Relaxed structures from a DFT study of a free-standing (100) film of 6 cation layers cut from rutile (P42/mnm) TiO2; 2×2 cell, with 5 HF taken up on each face per 54 Å² cell

They can include metastable forms, forms that only their symmetry keeps from distorting, and reference structures, such as a clean host or a free molecule. Many lattices were held, and may come from another functional. Learned potentials proposed many of the starting structures, and made any amorphous part.

A film (10 F, 10 H, 48 O and 24 Ti atoms), relaxed in r2SCAN+rVV10:
92
Lattice="5.9013 0 0 0 9.1678 0 0 0 31.3" pbc="T T F"
O 1.491 6.908 7.023
H 0.717 6.358 7.371
H 2.268 6.376 7.394
H 1.476 7.674 7.719
H 3.892 1.747 8.329
O 3.001 1.358 8.399
F 3.099 5.721 8.45
F 5.772 5.653 8.384
F 5.755 1.279 8.524
H 2.371 2.104 8.489
F 4.396 8.288 9.033
O 1.465 8.369 9.027
F 4.416 3.571 9.111
O 1.535 3.653 9.091
Ti 0.117 4.479 9.811
Ti 0.06 0.071 9.869
Ti 2.902 4.631 9.951
Ti 2.876 9.11 9.987
O 1.457 5.529 10.73
O 1.476 0.947 10.78
O 4.396 0.927 10.804
O 4.441 5.498 10.793
O 2.952 3.23 11.343
O 5.896 3.204 11.315
O 2.945 7.789 11.295
O 5.888 7.799 11.298
Ti 4.419 2.275 12.119
Ti 4.457 6.809 12.097
Ti 1.456 2.351 12.3
Ti 1.431 6.912 12.281
O 0.002 1.41 13.098
O 2.934 1.412 13.105
O 0.004 5.993 13.084
O 2.929 5.982 13.079
O 1.464 3.708 13.621
O 4.421 3.711 13.627
O 1.474 8.283 13.6
O 4.412 8.291 13.615
Ti 2.992 0.013 14.453
Ti 5.883 0.021 14.536
Ti 2.985 4.628 14.465
Ti 5.869 4.555 14.575
O 1.459 0.924 15.403
O 4.422 0.927 15.394
O 1.467 5.519 15.394
O 4.415 5.517 15.392
O 2.938 3.214 15.911
O 5.896 3.219 15.911
O 2.94 7.814 15.916
O 5.892 7.808 15.907
Ti 1.486 6.865 16.745
Ti 1.496 2.285 16.77
Ti 4.368 2.302 16.844
Ti 4.387 6.934 16.839
O 2.945 1.412 17.691
O 5.885 1.406 17.71
O 2.939 6.005 17.679
O 5.893 5.999 17.683
O 1.455 3.7 18.204
O 4.424 3.699 18.199
O 1.453 8.285 18.225
O 4.429 8.276 18.231
Ti 0.026 0.045 19.031
Ti 0.009 4.63 18.998
Ti 2.945 4.579 19.177
Ti 2.904 9.092 19.221
O 1.471 0.923 20.01
O 4.413 0.911 20.015
O 1.462 5.494 19.989
O 4.406 5.521 19.962
O 2.962 3.22 20.501
O 5.882 3.241 20.525
O 2.916 7.785 20.516
O 0.002 7.817 20.578
Ti 4.482 2.238 21.322
Ti 1.403 2.372 21.434
Ti 4.463 6.913 21.358
Ti 1.343 6.768 21.494
F 2.944 5.858 22.195
O 5.825 5.939 22.215
F 2.962 1.415 22.275
O 5.895 1.497 22.279
F 1.602 3.575 22.783
H 4.993 4.392 22.824
O 4.358 3.649 22.911
F 1.588 7.938 22.922
F 4.26 8.01 22.853
H 3.47 4.044 22.979
H 5.885 0.802 23.571
H 0.741 8.653 23.935
H 5.092 8.674 23.912
O 5.869 0.04 24.277

A film (10 F, 10 H, 48 O and 24 Ti atoms), relaxed in r2SCAN+rVV10:
92
Lattice="5.9013 0 0 0 9.1678 0 0 0 31.8" pbc="T T F"
H 4.344 2.943 7.008
O 4.366 1.984 7.087
H 5.181 1.793 7.581
H 3.407 1.548 8.234
O 2.79 1.315 9.006
F 0.067 1.237 9.076
H 2.143 2.039 9.109
F 3.09 5.901 9.099
F 5.79 5.87 9.084
H 4.382 7.35 9.227
O 4.4 8.284 9.513
O 1.512 3.735 9.566
F 4.432 3.655 9.579
F 1.457 8.201 9.624
Ti 0.103 4.594 10.325
Ti 2.889 4.66 10.385
Ti 5.887 0.049 10.457
Ti 2.955 9.142 10.535
O 1.479 0.888 11.316
O 4.421 0.885 11.299
O 1.478 5.506 11.32
O 4.438 5.47 11.381
O 0 3.182 11.817
O 2.961 3.189 11.825
O 2.951 7.779 11.829
O 5.9 7.778 11.835
Ti 4.422 2.411 12.706
Ti 4.444 6.769 12.671
Ti 1.459 2.332 12.774
Ti 1.437 6.913 12.782
O 0.006 1.404 13.612
O 2.954 1.406 13.613
O 0.015 5.993 13.64
O 2.939 5.989 13.641
O 1.478 3.699 14.131
O 4.428 3.706 14.128
O 1.484 8.287 14.125
O 4.425 8.292 14.142
Ti 2.99 0.031 14.956
Ti 5.885 0.029 15.025
Ti 2.959 4.636 15.021
Ti 5.9 4.565 15.105
O 1.472 0.924 15.923
O 4.433 0.926 15.917
O 1.477 5.499 15.924
O 4.427 5.499 15.92
O 0.002 3.21 16.427
O 2.952 3.208 16.43
O 0.005 7.8 16.426
O 2.95 7.807 16.434
Ti 1.509 2.265 17.296
Ti 1.491 6.915 17.284
Ti 4.385 2.297 17.352
Ti 4.395 6.924 17.354
O 2.956 1.408 18.212
O 5.899 1.401 18.233
O 0.004 5.998 18.203
O 2.949 6.005 18.2
O 1.467 3.698 18.72
O 4.436 3.696 18.717
O 1.465 8.281 18.744
O 4.441 8.275 18.751
Ti 0.021 4.628 19.508
Ti 0.026 0.045 19.56
Ti 2.956 4.581 19.686
Ti 2.92 9.095 19.747
O 1.482 0.919 20.531
O 4.426 0.909 20.534
O 1.474 5.491 20.507
O 4.417 5.519 20.48
O 2.974 3.218 21.019
O 5.895 3.24 21.043
O 2.927 7.784 21.035
O 0.013 7.814 21.096
Ti 4.496 2.249 21.842
Ti 4.475 6.905 21.875
Ti 1.417 2.37 21.954
Ti 1.356 6.762 22.01
F 2.955 5.853 22.713
O 5.836 5.935 22.734
F 2.976 1.414 22.792
O 0.004 1.499 22.797
F 1.615 3.572 23.304
H 5.005 4.395 23.343
O 4.37 3.652 23.43
F 1.599 7.934 23.438
F 4.27 8.003 23.371
H 3.481 4.045 23.498
H 5.894 0.798 24.088
H 0.752 8.649 24.45
H 5.102 8.668 24.424
O 5.879 0.034 24.792

A film (10 F, 10 H, 48 O and 24 Ti atoms), relaxed in r2SCAN+rVV10:
92
Lattice="5.9013 0 0 0 9.1678 0 0 0 31.8" pbc="T T F"
O 4.41 7.148 6.985
H 3.676 6.545 7.237
H 5.197 6.595 7.163
H 4.43 7.838 8.029
H 0.941 1.752 8.37
O 0.058 1.352 8.46
H 5.319 2.091 8.538
F 2.857 5.698 8.463
F 0.132 5.782 8.499
F 2.829 1.266 8.585
F 1.478 3.594 9.13
O 4.504 3.665 9.124
F 1.46 8.278 9.083
O 4.434 8.339 9.071
Ti 3.084 4.51 9.833
Ti 3.005 0.071 9.941
Ti 5.866 4.677 9.93
Ti 5.874 9.115 10.065
O 1.464 0.912 10.847
O 4.441 0.927 10.825
O 1.501 5.486 10.846
O 4.428 5.527 10.779
O 2.963 3.193 11.347
O 0.013 7.784 11.347
O 2.951 7.789 11.348
O 0.015 3.218 11.373
Ti 1.481 2.343 12.182
Ti 1.52 6.783 12.161
Ti 4.446 2.354 12.309
Ti 4.394 6.907 12.326
O -0.001 1.406 13.138
O 2.972 1.404 13.134
O 2.971 5.981 13.135
O 5.896 5.971 13.131
O 4.44 8.274 13.641
O 1.488 3.697 13.66
O 4.432 3.696 13.658
O 1.481 8.283 13.659
Ti 0.055 0.014 14.505
Ti 2.939 0.067 14.519
Ti 0.01 4.634 14.54
Ti 2.942 4.522 14.613
O 1.49 0.913 15.433
O 4.427 0.912 15.44
O 1.483 5.506 15.431
O 4.439 5.497 15.441
O 2.957 3.204 15.95
O 2.964 7.787 15.947
O 0.01 3.202 15.953
O 0.007 7.794 15.953
Ti 4.47 2.251 16.838
Ti 1.495 6.897 16.811
Ti 4.428 6.926 16.815
Ti 1.443 2.323 16.904
O 0.006 1.397 17.733
O 2.96 1.383 17.744
O 0.021 5.986 17.719
O 2.949 5.986 17.728
O 1.495 3.674 18.249
O 4.426 3.685 18.243
O 1.49 8.265 18.249
O 4.428 8.259 18.261
Ti 2.925 0.036 19.097
Ti 2.998 4.601 19.1
Ti 5.9 4.699 19.12
Ti 0.023 9.039 19.235
O 1.488 0.906 20.037
O 1.473 5.456 20.046
O 4.45 5.498 20
O 4.424 0.888 20.05
O 5.87 3.179 20.537
O 0.035 7.761 20.538
O 2.978 3.207 20.575
O 2.947 7.792 20.593
Ti 4.454 2.206 21.366
Ti 1.452 2.414 21.373
Ti 1.616 6.773 21.539
Ti 4.391 6.984 21.508
F 2.932 1.394 22.307
O 5.882 1.44 22.322
O 3.044 5.935 22.257
F 5.89 5.877 22.271
F 1.464 3.531 22.81
H 3.749 4.378 22.795
F 4.525 8.137 22.849
O 4.392 3.643 22.927
F 1.417 7.948 22.913
H 5.258 4.063 23.062
H 0.16 1.132 23.308
H 0.924 8.941 24.223
O 0.612 0.626 24.586
H 1.416 1.106 24.815

A film (10 F, 10 H, 48 O and 24 Ti atoms), relaxed in r2SCAN+rVV10:
92
Lattice="5.9013 0 0 0 9.1678 0 0 0 31.7" pbc="T T F"
O 4.407 2.608 7.015
H 3.668 2.01 7.222
H 5.182 2.044 7.166
H 4.421 3.286 8.249
F 0.034 1.233 8.738
F 2.908 1.221 8.734
F 0.046 5.869 8.812
F 2.901 5.873 8.808
H 1.459 7.235 9.002
H 4.434 7.261 8.953
O 4.423 3.704 9.231
O 1.469 8.179 9.238
O 4.427 8.195 9.219
F 1.475 3.661 9.251
Ti 0.003 0.038 10.081
Ti 2.945 0.027 10.082
Ti 2.981 4.616 10.124
Ti 5.871 4.61 10.133
O 1.475 0.833 11.004
O 4.421 0.844 10.985
O 1.473 5.436 11.042
O 4.424 5.431 11.031
O 0.006 3.139 11.495
O 2.942 3.141 11.497
O 2.954 7.724 11.524
O 5.894 7.726 11.527
Ti 1.476 2.307 12.399
Ti 4.417 2.28 12.425
Ti 1.474 6.877 12.398
Ti 4.427 6.933 12.459
O 2.955 1.359 13.296
O 5.894 1.357 13.296
O 2.951 5.945 13.326
O 5.897 5.945 13.326
O 1.473 3.645 13.801
O 4.426 3.647 13.795
O 1.474 8.247 13.815
O 4.426 8.245 13.819
Ti 0.012 0.028 14.7
Ti 2.937 0.003 14.721
Ti 0 4.587 14.684
Ti 2.95 4.597 14.692
O 1.474 0.871 15.602
O 4.426 0.869 15.604
O 1.475 5.441 15.603
O 4.424 5.44 15.605
O 0 3.149 16.103
O 2.95 3.147 16.101
O 2.951 7.746 16.099
O 5.9 7.747 16.101
Ti 1.474 2.323 17.023
Ti 4.425 2.303 17.005
Ti 1.458 6.873 17.002
Ti 4.437 6.884 16.991
O 0.001 1.354 17.905
O 2.949 1.356 17.911
O 0.001 5.955 17.887
O 2.95 5.952 17.884
O 1.478 3.658 18.383
O 4.424 3.658 18.383
O 1.481 8.229 18.404
O 4.42 8.229 18.405
Ti 0 0.018 19.295
Ti 2.954 4.641 19.254
Ti 5.895 4.579 19.317
Ti 2.95 9.159 19.27
O 1.468 0.847 20.206
O 4.433 0.846 20.207
O 1.481 5.434 20.182
O 4.421 5.438 20.179
O 2.951 3.138 20.674
O 5.901 3.143 20.662
O 0.001 7.71 20.702
O 2.95 7.722 20.722
Ti 1.505 2.319 21.573
Ti 4.392 2.31 21.579
Ti 1.471 6.906 21.621
Ti 4.43 6.922 21.628
F 0.001 1.365 22.452
O 2.95 1.409 22.473
O 2.954 5.906 22.486
O 5.897 5.89 22.467
H 5.89 4.946 22.704
H 2.96 4.972 22.752
F 1.428 3.575 22.893
F 4.475 3.575 22.893
F 1.435 8.098 22.973
F 4.464 8.113 22.975
H 2.944 0.991 23.46
H 2.19 8.889 24.479
H 3.704 8.92 24.532
O 2.929 0.318 24.685

A film (10 F, 10 H, 48 O and 24 Ti atoms), relaxed in r2SCAN+rVV10:
92
Lattice="5.9013 0 0 0 9.1678 0 0 0 32" pbc="T T F"
H 3.101 8.018 6.978
O 3.856 7.497 7.275
H 3.474 6.668 7.617
H 4.258 7.994 8.587
F 2.914 5.771 9.033
F 0.043 1.264 9.13
F 2.909 1.268 9.145
F 5.87 5.883 9.07
H 1.393 2.668 9.332
H 4.457 2.676 9.311
O 1.435 3.612 9.562
O 4.43 3.615 9.555
F 1.491 8.247 9.591
O 4.403 8.276 9.582
Ti 2.933 4.609 10.415
Ti 5.887 4.683 10.37
Ti 5.86 9.148 10.433
Ti 2.965 0.073 10.529
O 1.471 5.437 11.32
O 4.397 5.439 11.318
O 1.451 0.862 11.375
O 4.442 0.856 11.368
O 2.943 3.145 11.846
O 2.935 7.741 11.848
O 5.898 7.722 11.827
O 5.886 3.163 11.873
Ti 1.455 2.313 12.726
Ti 1.47 6.894 12.748
Ti 4.425 2.365 12.779
Ti 4.418 6.867 12.77
O 2.943 5.943 13.635
O 5.887 5.94 13.633
O 2.942 1.37 13.652
O 5.888 1.378 13.659
O 1.459 8.236 14.134
O 4.42 8.237 14.129
O 1.468 3.67 14.155
O 4.412 3.669 14.158
Ti 2.946 0.036 15.021
Ti 5.897 0.031 15.016
Ti 0.01 4.589 15.044
Ti 2.937 4.597 15.058
O 1.465 0.866 15.937
O 4.415 0.864 15.938
O 1.463 5.464 15.939
O 4.417 5.463 15.94
O 2.941 3.157 16.437
O 5.89 3.157 16.436
O 2.94 7.751 16.437
O 5.891 7.757 16.44
Ti 1.459 6.915 17.338
Ti 4.427 6.895 17.319
Ti 1.471 2.307 17.352
Ti 4.423 2.304 17.356
O 2.939 1.364 18.246
O 5.891 1.361 18.24
O 2.939 5.962 18.221
O 5.891 5.964 18.226
O 1.466 3.661 18.714
O 4.412 3.662 18.713
O 1.47 8.242 18.745
O 4.409 8.243 18.744
Ti 5.889 0.018 19.641
Ti 2.941 4.649 19.583
Ti 5.892 4.599 19.634
Ti 2.947 9.167 19.621
O 1.457 0.855 20.545
O 4.422 0.855 20.545
O 1.47 5.442 20.516
O 4.41 5.442 20.516
O 2.942 3.146 21.005
O 5.889 3.151 20.995
O 5.889 7.718 21.038
O 2.942 7.729 21.057
Ti 1.494 2.33 21.904
Ti 4.386 2.333 21.915
Ti 1.462 6.925 21.954
Ti 4.42 6.906 21.969
O 2.939 1.424 22.81
F 5.891 1.382 22.793
O 2.938 5.913 22.825
O 5.893 5.897 22.805
H 0.003 4.952 23.038
H 2.926 4.978 23.087
F 1.42 3.597 23.218
F 4.462 3.594 23.227
F 1.427 8.113 23.306
F 4.456 8.109 23.307
H 2.939 1.005 23.791
H 2.183 8.915 24.849
H 3.698 8.909 24.835
O 2.944 0.325 25.022

A film (10 F, 10 H, 48 O and 24 Ti atoms), relaxed in r2SCAN+rVV10:
92
Lattice="5.9013 0 0 0 9.1678 0 0 0 32.2" pbc="T T F"
H 0.011 3.549 6.977
O 0.761 2.987 7.202
H 0.37 2.161 7.54
H 1.269 3.43 8.503
F 5.877 1.174 8.957
F 2.939 1.298 8.997
F 3.006 5.844 9.033
F 5.871 5.845 9.054
H 4.351 7.241 9.247
H 1.528 7.25 9.224
O 1.46 3.69 9.494
F 4.454 3.659 9.507
O 1.496 8.189 9.47
O 4.395 8.186 9.475
Ti 5.892 0.002 10.331
Ti 2.945 0.09 10.286
Ti 2.916 4.561 10.336
Ti 0.021 4.664 10.453
O 1.457 0.845 11.235
O 4.436 0.843 11.238
O 1.506 5.438 11.28
O 4.407 5.442 11.288
O 2.957 3.132 11.735
O 5.897 3.154 11.759
O 0.002 7.716 11.759
O 2.947 7.741 11.789
Ti 1.477 2.276 12.663
Ti 4.423 2.292 12.652
Ti 1.485 6.943 12.708
Ti 4.407 6.897 12.651
O 0.003 1.359 13.544
O 2.948 1.356 13.54
O 0.004 5.941 13.569
O 2.948 5.951 13.577
O 1.479 3.645 14.044
O 4.423 3.644 14.048
O 4.432 8.249 14.066
O 1.47 8.25 14.068
Ti 0.004 4.6 14.919
Ti 2.954 4.581 14.938
Ti 2.97 0.009 14.974
Ti 5.896 0.031 14.96
O 1.478 0.874 15.849
O 4.427 5.445 15.848
O 4.425 0.872 15.851
O 1.475 5.441 15.853
O 2.948 7.748 16.346
O 5.901 3.15 16.354
O 2.953 3.152 16.352
O 0.004 7.751 16.351
Ti 1.473 6.878 17.232
Ti 4.447 6.866 17.24
Ti 1.476 2.299 17.265
Ti 4.435 2.345 17.276
O 2.956 5.955 18.13
O 5.897 5.956 18.133
O 0.004 1.354 18.155
O 2.947 1.355 18.159
O 1.479 3.665 18.63
O 4.423 3.657 18.639
O 1.48 8.224 18.655
O 4.423 8.228 18.652
Ti 0.004 0.005 19.542
Ti 2.944 4.649 19.511
Ti 2.958 9.155 19.512
Ti 0.025 4.599 19.567
O 4.433 0.86 20.438
O 4.425 5.429 20.444
O 1.482 5.453 20.415
O 1.469 0.839 20.462
O 0.019 3.15 20.913
O 2.923 3.143 20.921
O 2.971 7.725 20.972
O 5.895 7.722 20.967
Ti 4.408 2.364 21.746
Ti 1.515 2.253 21.864
Ti 4.432 6.889 21.872
Ti 1.481 6.976 21.922
O 2.969 1.389 22.704
F 5.876 1.36 22.692
O 0.034 5.896 22.724
O 2.934 5.899 22.733
H 0.081 4.952 22.954
H 2.902 4.962 22.98
F 4.459 3.542 23.147
F 1.424 3.542 23.162
F 1.492 8.176 23.219
F 4.456 8.052 23.254
H 3.161 1.136 23.701
H 4.054 9.04 24.662
O 3.66 0.699 24.996
H 4.408 1.264 25.223
